Calculated properties

freestanding (111)-oriented HfO2 thin film 5 cation layers thick, cut from the ferroelectric orthorhombic Pca2_1 phase, polar axis c, with 3 H2O taken up on each face per 45 Å² cell
functional: r2SCAN+rVV10
remark: not checked against measurements; includes the effect of the field from its faces' net charge
excess stress per face along the cell's 7.11 Å edge (positive if tensile): -1.15 N/m
excess stress per face perpendicular to the cell's 7.11 Å edge (positive if tensile): -0.14 N/m
magnitude of the shear excess stress per face along the cell's 7.11 Å edge: 0.49 N/m